compound; symmetry; case; functional; remark; result
hydroxylated α-cristobalite SiO2(101) with 4.9 single silanols per nm²; -; "reaction O-Zr(C5H5)(NMe2)2* + OH → O-Zr(C5H5)(NMe2)(OH)* + NMe2 (ligand's substitution by a radical; following O-H* + ZrCp(NMe2)3 → O-Zr(C5H5)(NMe2)2* + HNMe2; the grafted Zr is bonded to one O of the surface), 1.63 nm² simulation cell"; RPBE//r2SCAN+rVV10; not checked against measurements; overall reaction energy, from separated reactants to separated products -2.05 eV
ZnEt2 adsorbed on 4H-SiC(000-1), with one H on each top C atom; -; coverage 1.02 per nm², intact; r2SCAN+rVV10; not checked against measurements; energy of adsorption, negative when adsorption is favorable -0.49 eV
c-In2O3; -; defect pair of a magnesium dopant on an indium site and a silicon dopant on an indium site, charge 0, C1 symmetry, local vibrational mode: the 3rd highest of 6 found about its light atoms; r²SCAN; "its lab check passed, but had no case like this; the structure may be metastable in r2SCAN; further local modes may be missing"; "harm. freq. 745 1/cm; harmonic LVM frequency ω with ³⁰Si instead of ²⁸Si as the defect Si atom 737 1/cm; harmonic vibrational frequency with ¹⁸O substituted for ¹⁶O at an O site 1.69 Å from the defect Si atom 724 1/cm"
rutile SnO2; -; manganese interstitial, at the lowest point of the migration energy curve; HSE; not checked against measurements; "relaxation volume for q = +2, EF at the VBM 11.9 Å3; relaxation volume of the defect with charge +2, electron chemical potential at the CBM 29.6 Å3"
gas-phase dissociative electron attachment e⁻ + In(NH2)(NHtBu)2 → In(NH2)(NHtBu) + NHtBu⁻; -; -; B2GP-PLYP-D3(BJ)//ωB97X-D3(BJ); not checked against measurements; thermochemical threshold at 0 K 2.10 eV
GaSb (space group F-43m) doped with 5.5×10²⁰ cm⁻³ Tl occupying 3.12% of the Ga sublattice; -; periodically arranged neutral impurities, cell dimensions from r2SCAN+rVV10 for the undoped crystal, no spin-orbit interaction; TASK on r2SCAN geometries; not checked against measurements; "doping-induced valence band edge shift (aligned at the host cores) 0.033 eV; Bloch spectral weight of the VB edge 98 %; fraction of the valence band edge state on thallium 1.2 %; host-core-aligned shift of the conduction band minimum (CBM) with doping -0.004 eV; spectral weight PKm(k) of the conduction band edge state 100 %; thallium character of the conduction band edge 1.9 %"
initially clean anatase TiO2(001) after substitution of 7.0 O atoms per nm², each by 2 Br; -; in-plane supercell area: 1.28 nm2; HSE06//r2SCAN+rVV10; "a rebuilt layer, which a real surface needn't reach; the starting surface has a lower form"; "VBM of the upper half of the slab vs. vacuum -7.30 eV; LUMO energy of the top half of the slab with respect to the vacuum level -5.03 eV"
amorphous Ga-Zn oxide (Ga:Zn = 5:1); -; "Ga atom (with a share of the trapped electrons; neighbours O at 1.85, 1.91 and 1.97 Å; nearest metal Ga at 2.40 Å; 1.56 Å from the defect) at an O vacancy with one H 2.2 Å away (charge -1; as H on metal; the missing O was bonded to 2 Ga and 1 Zn; the metals nearest to the vacant site are Ga at 1.4 Å, Ga at 1.6 Å, Zn at 2.4 Å, Ga at 2.7 Å and Zn at 3.1 Å)"; LAK on r2SCAN geometries; "such values missed their lab check; a learned potential made the glass; metals trap two of the electrons"; "⁷¹Ga QCC (C_Q) -27.8 MHz; asymmetry parameter of the nuclear quadrupole interaction 0.42"
zinc-blende ZnTe; -; niobium dopant on a zinc site; DD-RSH-CAM; -; "shortest Nb–Te separation, defect charge +1 2.72 Å; Δr(Nb) from the lattice site, q = +1 0.09 Å; shortest Nb–Te separation, defect charge 0 2.73 Å; Δr(Nb) from the lattice site, q = 0 0.21 Å; shortest Nb–Te separation, defect charge -2 2.62 Å; Δr(Nb) from the lattice site, q = -2 0.83 Å"
polar o-phase HfO2 (Pca21, No. 29) with anion-site fractions of 3.12% N and 3.12% F; -; no external stress, supercell composition Hf32O60N2F2; HSE06 on r2SCAN+rVV10 geometries; not checked against measurements; computed band-gap energy (counting any defect levels) 5.66 eV
m-HfO2; -; defect pair of a nitrogen dopant on an oxygen site and a lithium interstitial, charge -1, spin 1/2, on the O site with 4 Hf at a mean 2.20 Å, about C1 symmetry, nucleus: Hf with 7 O at 2.04 to 2.26 Å, 5.76 Å from the atom with the most spin; DD-PBE0 on HSE06 geometries; this charge is never the stable one; integrated spin magnetization in the atom's Voronoi volume 0.014 electrons
amorphous Si2N2O surface bearing 1.7 NH2 groups, 3.4 OH groups and 3.4 NH groups per square nanometer; -; "etch step (*NH)(*O)SiF2 + HF(g) + NH3(g) → (*NH)SiF3 + *OH + NH3(g) (HF breaking the Si-O back bond, with NH3 as the proton's relay; once the site has reacted with 1 HF), the Si whose 1.62 Å bond is severed, initially bonded to F (1.58, 1.60 Å), O (1.62 Å) and N (1.68 Å), simulation cell of 1.18 nm²"; r2SCAN+rVV10; "not checked against measurements; one patch of a glass that a learned potential made; one site of one small amorphous model; the surface is metastable, as it has a lower form"; overall reaction energy at the best site identified (reactants and products both separated) -0.74 eV
metal-insulator-metal stack of monoclinic (010) ZrO2 with (001) TiN electrodes and an additional oxygen dose of 5.5 × 10¹⁴ atoms/cm²; -; "N atom (bonded to 4 Ti at 1.99 to 2.19 Å; 3.6 Å from the defect's centre; in the electrode's outer plane) at interstitial O (2.5 Å into the monoclinic ZrO2(010) from the electrode's outer plane) in a stack"; PBEsol ΔSCF on r2SCAN geometries; "atoms' shifts narrowly missed their lab check; one small model of the interface; includes a wider rearrangement of the stack; atoms move off their sites"; "N 1s BE (vs. EF, calibrated to one measured line) 396.41 eV; N 1s BE shift vs. the mean BE inside the defect-free electrode -0.98 eV; initial-state N 1s CLS vs. the mean electrode-interior line without the defect -0.87 eV; N 1s BE shift due to core-hole screening, relative to the mean line inside the electrode with the defect absent -0.11 eV"
the reaction CH3OH* → CH3* + OH* on Rh(211) precovered with 1.7 (EtCp) per nm²; -; 1.78 nm² cell; RPBE//rev-vdW-DF2; not checked against measurements; energy of reaction with all species adsorbed separately -0.89 eV
layered perovskite Sr4Ti3O10 (Ruddlesden-Popper type) with Hf occupying 2 of the Ti sites in every 2 formula units; -; lowest-energy ordering found, stress-free, space group P21/c, RP reference cell with a ≤ b; DFT-LDA; "the same calculation in r2SCAN+rVV10 missed its lab check; the Ruddlesden-Popper cell can't hold tilts that may lower it"; "ω_soft (E ∥ a) 70 1/cm; b-axis soft-mode frequency 70 1/cm; soft-mode frequency ωs in the c direction 218 1/cm; a-axis soft-mode contribution normalized to the a-axis ionic dielectric constant 0.17; soft-mode fraction of the ionic dielectric constant along b 0.17; soft-mode fraction of the ionic dielectric constant along c 0.12"
NF3 adsorbed at the bare (110) facet of GaAs; -; 0.74 intact molecules per nm²; ωB97M-V//r2SCAN+rVV10; "the same calculation in r2SCAN+rVV10 missed its lab check; at best metastable, as a reacted form is lower in r2SCAN+rVV10"; energy of adsorption, negative when adsorption is favorable -0.26 eV
shorted metal-ferroelectric-metal structure of Pca2_1 ZrO2(111) with Ru(0001) as top and bottom electrodes; -; 6 cation planes thick, hcp Ru strained to fit the film, abrupt single-domain model, polarization counted from cubic fluorite, with 1 O removed for each outermost cation at its top interface, polarized away from the top interface; LDA on r2SCAN+rVV10 geometries; not checked against measurements; ΔΦBn (top interface, vs. stoichiometric interface) -0.20 eV
hexagonal La2O3; -; defect pair of a germanium dopant on a lanthanum site and a hydrogen interstitial, charge +1, spin 1/2, about Cs symmetry, nucleus: O with 1 Ge at 1.93 Å and 3 La at 2.53 to 2.58 Å, 1.93 Å from the atom with the most spin, mean of 2 alike; HSE; this charge is never the stable one; p-orbital spin population in the atom's PAW sphere 0.109 electrons
Ta4N5; #87; F at a vacancy trap on the N sublattice, energetically preferred N site, F adjacent to 4 Ta and 12 N, includes forming the vacancy, fluorine uptake from HF giving off H2, removed atom going to pure nitrogen; RPBE on rescaled r2SCAN geometries; not checked against measurements; "dissolution energy neglecting zero-point vibrations 2.42 eV; ΔE_sol (with r2SCAN ZPE correction) 2.35 eV"
alpha-Al2O3; #167; tantalum interstitial, net magnetization 1 μB (q = 0), 2 μB (q = -1), metastable geometry for q = 0; DD-r2SCAN; "one charge is never the lowest (negative U); the spin is unsure"; "acceptor ionization energy (0/-1) 8.38 eV; (0/-1) charge transition level below the CBM 1.77 eV"
the reaction AlCpI* → Al(Cp)* + I* on Al/Ir-terminated IrAl(110); -; -; harmonic transition-state theory on rev-vdW-DF2; "this method missed its lab check on barriers; an adsorbate's ring lies on the surface, and has nearly left its metal; the saddle has no imaginary mode on a rigid slab; close to its periodic image, so may depend on the cell's size"; "log10(kf/s⁻¹) at 200 °C 5.7; log10(kf/s⁻¹) at 300 °C 6.8; log10(kf/s⁻¹) at 400 °C 7.6"
single Ir adatom at an Co-substituted B-type step of Ir(111), with every second edge atom replaced by Co; -; -; RPBE; "the same calculation in r2SCAN+rVV10 missed its lab check on barriers; the adatom is metastable, as it's lower once it enters or rearranges the surface; the added element's arrangement is assumed"; "activation energy for adatom hopping on the upper terrace 0.361 eV; ledge diffusion barrier, hopping at the foot of the step 0.753 eV; hopping barrier for interlayer transport down the step, measured from the upper-edge site 0.580 eV; Ehrlich–Schwoebel barrier for hopping (step-descent saddle energy minus terrace saddle energy) 0.016 eV; Eex for descent of the step (from the upper edge) 0.253 eV; ES barrier for descent by exchange, E_saddle(step) − E_saddle(terrace) -0.311 eV"
polar orthorhombic (Pca21) Hf0.5Zr0.5O2 with Sr on 3.12% of the cation sites and compensating vacancies on 1.56% of the O sites; -; (001) thin film, +1% epitaxial strain, one Zr16Hf15SrO63 SQS supercell, lowest unconstrained path found for ferroelectric switching of 32 f.u.; r²SCAN; not checked against measurements; energy barrier for polarization reversal 23.0 meV per formula unit
amorphous mixed oxide of indium, gallium and zinc in the atomic proportions 2:1:3; -; O atom (bonded to 1 In and 3 Zn at 1.97 to 2.14 Å), quenched, defect-free, sample ID 6; r²SCAN; "such values missed their lab check; a learned potential made the glass"; "¹⁷O quadrupolar coupling constant C_Q 2.82 MHz; asymmetry parameter of the nuclear quadrupole interaction 0.55"